Task: estimate the r²SCAN result for Ba3Ir4Si16 in I4/mmm.
Answer: density of states at the Fermi level 0.56 per eV per atom

Q: What does r²SCAN give for FeNiAs4 in P2/m?
A: The density of states at the Fermi level is 0.18 per eV per atom.

Q: What does r²SCAN give for Hf2Pt2Sn in P4/mbm?
A: The density of states at the Fermi level is 0.37 per eV per atom.

Q: What does r²SCAN give for Nb3Ru in Cmcm?
A: The density of states at the Fermi level is 0.59 per eV per atom.

Q: What does r²SCAN give for YSc2Rh in Pnma?
A: The density of states at the Fermi level is 0.93 per eV per atom.

Task: estimate the r²SCAN result for YSc2Hf in C2/m.
Answer: density of states at the Fermi level 0.99 per eV per atom

Task: estimate the r²SCAN result for Pt3Ga in I4/mcm.
Answer: density of states at the Fermi level 0.53 per eV per atom

Q: What does r²SCAN give for Hf2Ti4Al3C3 in C2/c?
A: The density of states at the Fermi level is 0.35 per eV per atom.

Q: What does r²SCAN give for Pd7AuP2 in I4/mmm?
A: The density of states at the Fermi level is 0.52 per eV per atom.

Q: What does r²SCAN+rVV10 give for Ag2MnAlSe4 in I-4?
A: The density of states at the Fermi level is 0.41 per eV per atom.

Task: estimate the r²SCAN result for Ca2Pd3In in R-3m.
Answer: density of states at the Fermi level 0.45 per eV per atom

Task: estimate the r²SCAN+rVV10 result for Nb5V3S20 in Cm.
Answer: density of states at the Fermi level 0.082 per eV per atom

Task: estimate the r²SCAN result for Pd2Pt5Si3 in Cmc21.
Answer: density of states at the Fermi level 0.38 per eV per atom

Q: What does r²SCAN give for Ca3La3Si4 in Amm2?
A: The density of states at the Fermi level is 0.45 per eV per atom.

Task: estimate the r²SCAN result for Mn17S18 in R-3m.
Answer: density of states at the Fermi level 0.41 per eV per atom

Task: estimate the r²SCAN result for Ba2In4Ga3Ge in P-4m2.
Answer: density of states at the Fermi level 0.22 per eV per atom